Simulation summary

## Ag2CuTaTe4 in P-42m, No. 111
HSE06 results
directional harmonic mean hole mass ⟨1/m<sub>h</sub>*⟩⁻¹: 0.629 m0

## SrCrF<sub>4</sub> in #140, Cl-for-F substitution, 1 in 16
PBEsol results
calculated max. energy gap near E<sub>F</sub>: 1.346 eV
calculated occupied-unoccupied gap: 1.346 eV

## MgHf<sub>4</sub>Zr<sub>5</sub> in #123
r2SCAN+rVV10+SOC results
remark: doubtful: it includes the strain energy of another functional's geometry
formation energy from the elements: 0.04 eV per atom

## SrAu<sub>2</sub>Ga<sub>2</sub> in #129, neutral Ga vacancy (5-fold site), 30-atom cell
HSEsol results
near-Fermi-level density of states (DOS, window half-width ≈ 0.4 eV): 0.373 states/eV per atom

## CoCu2 in P-6m2, (11-20) surface, 3.7 Å film
r2SCAN results
average distance from each atom to its closest neighbor: 2.377 Å
slab thickness d between the centres of the outermost atoms: 2.427 Å
shortest interatomic contact: 2.195 Å

## MoSi2-type Au<sub>2</sub>Al, Sn-for-Al substitution, 1 in 16
r2SCAN results
lattice parameter along the a axis: 3.371 Å
length of lattice vector c: 8.762 Å
doped-site bond distance d<sub>avg</sub>, averaged over the 14 nearest neighbours: 3.035 Å
relative variation of the volume per atom: 1.318 %

## Ba<sub>3</sub>Rh<sub>7</sub>B<sub>2</sub> in #12, neutral Ba vacancy (20-fold site), 36-atom cell, from the pure elements
PBEsol results
formation energy E<sub>f</sub>: 2.77 eV

## InAlO<sub>2</sub> in #166, neutral In vacancy, 28-atom cell
AM05 results
calculated occupied-unoccupied gap: 0.000 eV

## IrPt<sub>2</sub>, (10-10)-oriented slab, about 12 Å thick ({211} on the underlying cubic axes), with Ag for the outermost Pt
HSE06 results
vacuum work function: 4.63 eV

## ZrCu<sub>2</sub>Sn in #194
HSE06 results
near-Fermi-level density of states (DOS, window half-width ≈ 0.4 eV): 0.192 states/eV per atom

## BeCdSe<sub>2</sub> in #122, (110) surface plane, 4.0 Å film
HLE16 results
IP: 7.57 eV

## BaGeP<sub>2</sub> in #122
LDA results
directional harmonic mean hole mass ⟨1/m<sub>h</sub>*⟩⁻¹: 0.356 m0

## W4Mo in I4/m, neutral W vacancy, 25-atom cell, W-rich
r2SCAN results
remark: doubtful
formation energy E<sub>f</sub>: 3.56 eV

## MnB2TiO6 in R-3
HSE06 results
calculated max. energy gap near E<sub>F</sub>: 3.086 eV
calculated occupied-unoccupied gap: 3.086 eV
maximum local spin moment: 4.474 Bohr magnetons

## V<sub>2</sub>IrC in #160, (11-20) surface plane, 4.2 Å film
r2SCAN results
calculated E<sub>g</sub>: 0.00 eV

## CsCrVCl<sub>6</sub> in #149
WC results
maximum local spin moment: 3.071 Bohr magnetons

## Ga<sub>3</sub>VO<sub>7</sub> in #160, Cd-for-Ga substitution, 1 in 9
WC results
net spin magnetic moment per cell: 1 Bohr magnetons
maximum local spin moment: 0.135 Bohr magnetons

## Pd<sub>3</sub>Bi in #51, (100) surface plane, 16.4 Å film
HSE12 results
remark: doubtful: it includes the strain energy of another functional's geometry
specific surface energy: 0.95 J m⁻²

## Ti<sub>2</sub>W in #139, (110) surface plane, 9.0 Å film
HSE06 results
calculated E<sub>g</sub>: 0.00 eV

## InSnTe in #166, nanosheet, 2 layers
HSEsol results
IP: 5.10 eV

## MnFe<sub>9</sub>CoPt in #99
PBEsol results
near-Fermi-level density of states (DOS, window half-width ≈ 0.4 eV): 1.014 states/eV per atom
spin polarization near E<sub>F</sub>: 4.78 %
maximum local spin moment: 2.679 Bohr magnetons

## Mg2FeO4 in Fddd
PBEsol+SOC results
near-Fermi-level density of states (DOS, window half-width ≈ 0.4 eV): 0.396 states/eV per atom
maximum local spin moment: 3.181 Bohr magnetons
maximum absolute m<sub>orb</sub> over all atomic sites: 0.003 Bohr magnetons

## Li<sub>6</sub>TaNbO<sub>8</sub> in #6
PBEsol+DMFT results
largest lasting magnetic moment of any d shell in the paramagnetic regime: 0.000 Bohr magnetons
largest instantaneous d-shell magnetic moment: 1.402 Bohr magnetons

## chalcopyrite MgSiAs2 in I-42d, Bi substituting for Mg, 1 in 16
r2SCAN results
lattice parameter along the a axis: 5.975 Å
length of lattice vector c: 10.58 Å
doped-site bond distance d<sub>avg</sub>, averaged over the 4 nearest neighbours: 2.849 Å
relative variation of the volume per atom: 0.920 %

## Hg<sub>2</sub>SnSiAs<sub>4</sub> in #82, (100) surface plane, 12.0 Å film
HSE06 results
calculated E<sub>g</sub>: 1.13 eV

## LaAu<sub>2</sub>ZnGa in #22
MACE-MPA-0 (machine-learned potential) results
compression modulus: 80 GPa

## MgTiO3 in P-1, (001) surface, 10.1 Å film
r2SCAN results
IP: 7.31 eV

## In<sub>2</sub>Ga<sub>2</sub>STe<sub>3</sub> in #160, neutral antisite Te on the In sublattice (next to 3 S and 3 Te), 32-atom cell, from the pure elements
PET-MAD-S 1.6 (machine-learned potential) results
formation energy E<sub>f</sub>: 1.20 eV

## Au<sub>2</sub>Pd<sub>3</sub>Sn<sub>2</sub> in #12, (001) surface plane, 13.1 Å film
r2SCAN results
average distance from each atom to its closest neighbor: 2.721 Å
slab thickness d between the centres of the outermost atoms: 11.47 Å
shortest interatomic contact: 2.687 Å

## Sc2Cu2Sn in Cmmm
TM results
near-Fermi-level density of states (DOS, window half-width ≈ 0.2 eV): 0.763 states/eV per atom

## V2MnBr6 in C2/m, sheet, 1 layer
rVV10 results
remark: not the ground state
electron effective mass m*: 1.51 m0

## La3Pd in Cmcm, neutral La vacancy (15-fold site), 24-atom cell
r2SCAN results
near-Fermi-level density of states (DOS, window half-width ≈ 0.4 eV): 1.289 states/eV per atom